First-principles data

crystal, system, method, remark, result
O3 adsorbate on the clean (110) face of rutile-structured GeO2, "molecular adsorption, coverage 0.93 nm⁻²", HSE06-D3//r²SCAN+rVV10, depends on the slab's thickness, adsorption energy (negative if bound) -0.43 eV
CH2CHNH2 adsorbed on Co/Si-terminated CoSi2(110), -, rev-vdW-DF2, this method missed its lab check, "adsorption energy E_ads (negative = bound) -1.54 eV; E_form (ref. CH4(g), NH3(g), H2(g)) 1.26 eV"
Al(CH3CH(CH2)CH3)3 adsorbed on Al-terminated θ-CuAl2(001) precovered with 7.1 Cl per nm², A = 1.83 nm², r²SCAN+rVV10//rev-vdW-DF2, the same calculation in rev-vdW-DF2 missed its lab check on clean surfaces; the surface itself rearranges; it may split as it lands, adsorption energy E_ads (negative = bound) -0.98 eV
HCl* on NbSi2(10-12) (Si-terminated) with 13.7 F per nm² pre-adsorbed, A = 1.53 nm², optB88-vdW//rev-vdW-DF2, the same calculation in rev-vdW-DF2 missed its lab check on clean surfaces; the surface itself rearranges; may include a further rebuilding of the surface, adsorption energy E_ads (negative = bound) -0.34 eV; change in adsorption energy relative to the clean surface (positive = weaker binding) -0.07 eV
SiH(NMe2)3 adsorbed on bare bixbyite In2O3(111), "molecular adsorption, coverage 0.56 nm⁻²", ωB97M-V//r²SCAN+rVV10, "not checked against measurements; at best metastable, as a reacted form is lower in r2SCAN+rVV10", adsorption energy (negative if bound) -1.85 eV
Rh(acac)3 adsorbed on Rh(211) precovered with 1.1 acac per nm², "1.78 nm² cell, acac: acetylacetonate", RPBE//rev-vdW-DF2, the same calculation in rev-vdW-DF2 missed its lab check on clean surfaces, adsorption energy E_ads (negative = bound) 0.76 eV; change in adsorption energy relative to the clean surface (positive = weaker binding) 0.73 eV
iPrOH adsorbed on bare rutile TiO2(110), "coverage 0.87 per nm², intact", rev-vdW-DF2//r²SCAN+rVV10, depends on the slab's thickness, adsorption energy (negative if bound) -1.31 eV
"MeOH adsorbed on GaN(10-10), with one NH2 on each top Ga and one H on each top N", "coverage 1.01 per nm², intact", HSE06-D3//r²SCAN+rVV10, not checked against measurements, adsorption energy (negative if bound) -0.64 eV
Ir(EtCp)(CO)2 adsorbed on Ir(111) precovered with 5.6 NH per nm², 1.61 nm² cell, RPBE//rev-vdW-DF2, "the same calculation in rev-vdW-DF2 missed its lab check on clean surfaces; the layer rearranges into a higher form than its reference, and a lower one may exist; an adsorbate's ring lies on the surface, and has nearly left its metal; the layer has a lower arrangement that the search missed; the search may have missed a lower arrangement of the layer", adsorption energy E_ads (negative = bound) 0.09 eV; change in adsorption energy relative to the clean surface (positive = weaker binding) 1.18 eV
RuF5 adsorbed on Ru(0001) precovered with 23.6 B per nm², 1.02 nm² cell, rev-vdW-DF2, "this method missed its lab check on clean surfaces; the surface itself rearranges; the layer rearranges into a higher form than its reference, and a lower one may exist; an adsorbed state may be short-lived; it may split as it lands; the layer has a lower arrangement that the search missed; the search may have missed a lower arrangement of the layer", adsorption energy E_ads (negative = bound) -5.33 eV; change in adsorption energy relative to the clean surface (positive = weaker binding) -0.90 eV
TiCpCl3 adsorbed on Si-terminated C54-TiSi2(111) precovered with 13.9 H per nm², 1.36 nm² cell, optB88-vdW//rev-vdW-DF2, the same calculation in rev-vdW-DF2 missed its lab check on clean surfaces; the surface itself rearranges; may include a further rebuilding of the surface, adsorption energy E_ads (negative = bound) -0.74 eV; change in adsorption energy relative to the clean surface (positive = weaker binding) -0.02 eV
CH(SiCl3)CHCHCHCH ring adsorbed on Si/Ti-terminated Ti5Si3(0001), -, optB88-vdW//rev-vdW-DF2, the same calculation in rev-vdW-DF2 missed its lab check; the program warned about an electronic state, "adsorption energy E_ads (negative = bound) -2.18 eV; formation energy (gas-phase reference states: HCl, SiH4, CH4, H2) 1.14 eV"
"EtSH adsorbed on GaAs(110), with one OH on each top Ga and one H on each top As", "molecular adsorption, coverage 0.74 nm⁻²", RPBE-D3//r²SCAN+rVV10, "not checked against measurements; the surface is metastable, as it has a lower form; at best metastable, as a reacted form is lower in r2SCAN+rVV10", adsorption energy (negative if bound) -0.54 eV
"SiH2Cl2 adsorbed on hydroxylated monoclinic ZrO2(-111), with 2.3 terminal OH, 2.3 bridging OH and 2.3 H2O per nm²", "coverage 0.75 per nm², intact", rev-vdW-DF2//r²SCAN+rVV10, "not checked against measurements; partly dissociated, with a bond stretched by over 18%; at best metastable, as a reacted form is lower in r2SCAN+rVV10; a bond of the surface opens", adsorption energy (negative if bound) -1.13 eV
W(CO)6/α-cristobalite SiO2(101) with 4.9 Si–CH3 nm⁻², "molecular adsorption, coverage 0.61 nm⁻²", r²SCAN+rVV10, not checked against measurements, adsorption energy (negative if bound) -0.39 eV
(CH3)2NNH2 adsorbed on the Mo(110) surface precovered with 10.7 × 10^14 CO/cm², A = 1.12 nm², rev-vdW-DF2, this method missed its lab check on clean surfaces, adsorption energy E_ads (negative = bound) -1.05 eV; change in adsorption energy relative to the clean surface (positive = weaker binding) 0.72 eV
Ru(EtCp)2 adsorbed on bare wurtzite ZnO(10-10), "molecular adsorption, coverage 0.54 nm⁻²", HSE06-D3//r²SCAN+rVV10, not checked against measurements, adsorption energy (negative if bound) -1.47 eV
WCl5 on chlorinated monoclinic HfO2(-111) with 2.3 singly coordinated (terminal) and 6.9 bridging Cl per nm², "molecular adsorption, coverage 0.76 nm⁻²", HSE06-D3//r²SCAN+rVV10, not checked against measurements, adsorption energy (negative if bound) -0.93 eV
TiCpCl3 adsorbed on Al-terminated γ-TiAl(110) precovered with 7.3 Cl per nm², 1.37 nm² cell, RPBE//rev-vdW-DF2, the same calculation in rev-vdW-DF2 missed its lab check on clean surfaces; the surface itself rearranges; may include the slab's own magnetism; the layer rearranges into a lower form than its reference; the search may have missed a lower arrangement of the layer; may include a further rebuilding of the surface; the layer is metastable, adsorption energy E_ads (negative = bound) 0.24 eV; change in adsorption energy relative to the clean surface (positive = weaker binding) 0.45 eV
CO adsorbed on fluorinated hexagonal La2O3(0001) with 15.0 F per nm², "molecular adsorption, coverage 0.83 nm⁻²", rev-vdW-DF2//r²SCAN+rVV10, "not checked against measurements; one of several forms of this termination; the surface is metastable, as it has a lower form", adsorption energy (negative if bound) -0.30 eV
SiMe3Cl adsorbed on a free monolayer of MoSe2, "molecular adsorption, coverage 0.66 nm⁻²", r²SCAN+rVV10, not checked against measurements, adsorption energy (negative if bound) -0.37 eV
Si2Cl6 on Si-terminated NiSi2(111) with 1.7 preadsorbed PF3 per nm², A = 1.15 nm², r²SCAN+rVV10//rev-vdW-DF2, the same calculation in rev-vdW-DF2 missed its lab check on clean surfaces, adsorption energy E_ads (negative = bound) -0.60 eV; change in adsorption energy relative to the clean surface (positive = weaker binding) -0.09 eV
H2O2 on Si(111) terminated by one Cl atom per surface Si atom, "molecular adsorption, coverage 0.87 nm⁻²", r²SCAN+rVV10, "not checked against measurements; at best metastable, as a reacted form is lower in r2SCAN+rVV10", adsorption energy (negative if bound) -0.21 eV
SiH3CH3 adsorbed on Si-terminated MnP-type RhSi(011) (axes b < a < c) precovered with 12.6 Si per nm², 1.58 nm² cell, rev-vdW-DF2, this method missed its lab check on clean surfaces; the search may have missed a lower arrangement of the layer, adsorption energy E_ads (negative = bound) -0.35 eV